Calculated properties

When Mg2Sn2AsP3 in C2 is calculated with r2SCAN+rVV10, the r.m.s. amplitude of vibration of magnesium parallel to the a axis at 298 K is 0.118 Å, the u_rms(Mg) along b at 298 K is 0.113 Å, the Mg c-axis RMS displacement at 298 K is 0.115 Å, the r.m.s. amplitude of vibration of tin parallel to the a axis at 298 K is 0.096 Å, the u_rms(Sn) along b at 298 K is 0.101 Å and the Sn c-axis RMS displacement at 298 K is 0.101 Å.

When AgW(PO4)2 in C2/m is calculated with HSE06, the high-frequency dielectric constant ε_∞ is 3.21, the n is 1.79, the optical birefringence is 0.121, the R (below E_g) is 0.080 and the α_e is 17.4 Å³ per formula unit.